Computed values

1. WPd₆Zn in P4/mmm, #123, neutral Pd_Zn, 32-atom simulation cell: HSE06 density of states within about 0.4 eV of the Fermi energy 0.291 states/eV per atom
2. Zr2TiMo3N6 in P312: r²SCAN density of states within about 0.4 eV of the Fermi energy 0.338 states/eV per atom
3. Ca₃NiGa₃ in P1̄, #2: LDA density of states within about 0.4 eV of the Fermi energy 0.672 states/eV per atom
4. Nb4WAl in C2/m: r2SCAN-L density of states within about 0.4 eV of the Fermi energy 0.955 states/eV per atom
5. CoAlGe in P4/nmm, #129: HSE06 density of states within about 0.4 eV of the Fermi energy 0.426 states/eV per atom
6. Ag₃Cu₂Al₂ in R3m, #160, Rh_Cu (next to 6 Ag and 6 Cu), on 1 of 8 sublattice sites: rev-vdW-DF2 density of states within about 0.4 eV of the Fermi energy 0.323 states/eV per atom
7. YPt₂Al₃ in P3̄m1, #164: r2SCAN+SOC (remark: doubtful) density of states within about 0.4 eV of the Fermi energy 0.356 states/eV per atom
8. CaLaCo4P4 in P4/mmm, neutral Ca vacancy, 40-atom cell: r²SCAN density of states within about 0.4 eV of the Fermi energy 0.545 states/eV per atom, degree of spin polarisation around E_F 16.13 %, total spin magnetic moment of the cell 11.62 μB, largest local magnetic moment (spin contribution) 0.758 μB
9. Zr₃NbTe₈ in R3̄m, #166, Sb_Nb, on 1 of 4 sublattice sites: rev-vdW-DF2 density of states within about 0.4 eV of the Fermi energy 0.442 states/eV per atom
10. Pt2Pd4B in Fddd, Fe substituting for Pd, 1 in 16: BEEF-vdW density of states within about 0.4 eV of the Fermi energy 0.830 states/eV per atom, degree of spin polarisation around E_F -13.83 %, total spin magnetic moment of the cell 4.351 μB, largest local magnetic moment (spin contribution) 3.217 μB
11. Pt₃Ag in C2/m, #12, neutral Pt_Ag, 36-atom simulation cell: PBEsol (remark: doubtful: it relaxed to a cell whose proportions differ from the given one's by over 8%) density of states within about 0.4 eV of the Fermi energy 1.121 states/eV per atom
12. Ca₂IrPd₃Sn₄ in P4̄m2, #115, Bi_Sn (site 1 of 3), on 1 of 16 sublattice sites: HSE06 density of states within about 0.4 eV of the Fermi energy 0.381 states/eV per atom
13. CeS2 in P4/nmm: PBEsol density of states within about 0.4 eV of the Fermi energy 2.786 states/eV per atom
14. Pt₂Te₃ in C2/m, #12, Ga_Pt (next to 3 Pt and 3 Te), on 1 of 12 sublattice sites: r²SCAN density of states within about 0.4 eV of the Fermi energy 0.337 states/eV per atom
15. Ca₂RuZn₃ in R3̄m, #166, Li_Ca, on 1 of 8 sublattice sites: HSE06 density of states within about 0.4 eV of the Fermi energy 0.334 states/eV per atom
16. Ti₆PtSn in Pm3̄, #200: HISS density of states within about 0.4 eV of the Fermi energy 0.461 states/eV per atom
17. Hf₃Pd₃Zn₂ in P6₃/mcm, #193: PBEsol (remark: doubtful: the average over energy may be far from the value at the Fermi level itself, and can even change the other way) density of states within about 0.4 eV of the Fermi energy 0.636 states/eV per atom
18. Sc₆O₅ in C2/m, #12: HISS density of states within about 0.4 eV of the Fermi energy 0.396 states/eV per atom
19. Ni₈Au in I4/mmm, #139, neutral Au_Ni (next to 2 Au and 10 Ni), 27-atom simulation cell: r²SCAN density of states within about 0.4 eV of the Fermi energy 1.162 states/eV per atom, degree of spin polarisation around E_F -75.19 %, total spin magnetic moment of the cell 17.15 μB, largest local magnetic moment (spin contribution) 0.823 μB
20. RhNi3Ge4 in Pm, neutral Rh vacancy, 32-atom cell: rev-vdW-DF2 density of states within about 0.4 eV of the Fermi energy 0.339 states/eV per atom
21. L12 TiPt₃ in Pm3̄m, #221, Zr_Ti, on 1 of 8 sublattice sites: r2SCAN+SOC density of states within about 0.4 eV of the Fermi energy 0.581 states/eV per atom
22. Ca2AgGa6Sn in P-4m2, neutral Sn-on-Ca antisite, 30-atom cell: HSE06 density of states within about 0.4 eV of the Fermi energy 0.223 states/eV per atom
23. ScPtZn in P31m: PBEsol density of states within about 0.4 eV of the Fermi energy 0.668 states/eV per atom
24. SrPt₆Ga₄ in P6̄m2, #187, neutral V_Ga (9-fold site), 33-atom simulation cell: HISS density of states within about 0.4 eV of the Fermi energy 0.211 states/eV per atom
25. CaCo5Zn7 in C2, neutral Co vacancy (next to 3 Co and 7 Zn), 26-atom cell: HSE06 density of states within about 0.4 eV of the Fermi energy 0.262 states/eV per atom, degree of spin polarisation around E_F 10.16 %, total spin magnetic moment of the cell 14.87 μB, largest local magnetic moment (spin contribution) 2.092 μB
26. ZrNi₆Al in P4/mmm, #123: MS-PBEl density of states within about 0.4 eV of the Fermi energy 0.673 states/eV per atom
27. Ba₂CoTaO₆ in Fm3̄m, #225, Hf_Ta, on 1 of 4 sublattice sites: PBEsol density of states within about 0.4 eV of the Fermi energy 0.413 states/eV per atom, degree of spin polarisation around E_F -21.65 %, total spin magnetic moment of the cell 0.984 μB, largest local magnetic moment (spin contribution) 0.237 μB
28. Y₂AgCu₄Ga₃ in P4̄m2, #115, neutral Ga_Y, 30-atom simulation cell: LDA density of states within about 0.4 eV of the Fermi energy 0.497 states/eV per atom
29. YPd6Sb4 in P-6m2: r2SCAN+D3(BJ) density of states within about 0.4 eV of the Fermi energy 0.423 states/eV per atom
30. LaY5SbAs5 in P1: r²SCAN density of states within about 0.4 eV of the Fermi energy 0.099 states/eV per atom, energy of mixing ΔE_mix (reference states: LaY₅Sb₆ and LaY₅As₆, both in space group C2/m) 17.14 meV per atom
31. Fe₁₃Ga₃ in Amm2, #38, Ge_Ga (next to 12 Fe and 2 Ga), on 1 of 6 sublattice sites: r2SCAN+rVV10 density of states within about 0.4 eV of the Fermi energy 0.517 states/eV per atom, degree of spin polarisation around E_F -36.29 %, total spin magnetic moment of the cell 67.6 μB, largest local magnetic moment (spin contribution) 2.808 μB
32. Fe2NiAl3 in P4/mmm: AM05 density of states within about 0.4 eV of the Fermi energy 0.811 states/eV per atom, degree of spin polarisation around E_F -36.81 %, largest local magnetic moment (spin contribution) 0.481 μB